First-principles data

When the reaction CH4* → CH3* + H* on Al-terminated θ-CuAl2(001) precovered with 8.2 CH3 per nm² (A = 1.46 nm²) is calculated with harmonic transition-state theory on RPBE//rev-vdW-DF2 (remark: the surface itself rearranges; the layer rearranges into a higher form than its reference, and a lower one may exist), the log10 of the backward rate constant in site⁻¹ s⁻¹ at 300 °C and unit coverages is 1.2.
When a complex of H at an interstitial site and H at an interstitial site in monoclinic hafnium(IV) oxide (net charge 0 e) is calculated with DFT-r2SCAN (remark: such values missed their lab check), the O 1s binding energy shift from the defect-free crystal in the initial-state approximation, for one atom 2.1 Å from the defect centre (lower value of 2 site types at this distance) is -0.05 eV, the initial-state ΔE_B(O 1s) w.r.t. perfect crystal (one atom at r = 2.1 Å from defect center, higher-valued of 2 site types at this r) is 0.04 eV, the initial-state O 1s core-level binding energy shift relative to the pristine crystal, averaged over 2 atoms at 2.2 Å from the defect center (lower value of 2 inequivalent site types at that distance) is -0.08 eV, the initial-state ΔE_B(O 1s) w.r.t. perfect crystal (one atom at r = 2.2 Å from defect center, higher-valued of 2 site types at this r) is 0.02 eV, the initial-state O 1s BE shift vs. pristine bulk (one atom, 2.6 Å from defect center) is 0.00 eV and the initial-state O 1s BE shift vs. pristine bulk (one atom, 3.0 Å from defect center) is 0.03 eV.
We ran DFT-r2SCAN on a Ga atom (bonded to 4 O; 2.48 Å from the defect) at interstitial H (charge +1; as a hydroxyl; nearest metals Ga at 2.5 Å, Ga at 2.6 Å, Ga at 2.9 Å, Ga at 3.0 Å and Ga at 3.3 Å) in amorphous Ga2O3 (a-Ga2O3) (remark: not checked against measurements; a learned potential made the glass; without the cell's charged background, about 0.2 eV higher per unit of positive charge; with the core hole its sign may differ) and found that its Ga 1s XPS binding energy shift (initial-state approximation) referenced to the mean of all Ga sites in the defect-free film is 0.10 eV and its initial-state Ga 1s core-level binding energy shift relative to the same atom in the defect-free structure is 0.46 eV.
When the aqueous conversion of [ZnF(H2O)5]⁺ (octahedral, singlet) to [ZnF(H2O)4]⁺ (trigonal bipyramidal, singlet) (balanced by liquid water) is calculated with ωB97M-V/SMD//B3LYP-D4 with no outer waters (remark: not checked against measurements), the change in standard Gibbs free energy at 25 °C is 4.3 kJ mol⁻¹.